DFT results

[r2SCAN] Ba10(PO4)6S (P-3): D_calc = 4.68 g cm⁻³, signed distance to the hull of all other phases (positive above) = 11 meV per atom, cohesive energy = 5.83 eV/atom
[r²SCAN+U] Li2FeVO4 (I-4m2): shear modulus = 96 GPa, E-modulus = 236 GPa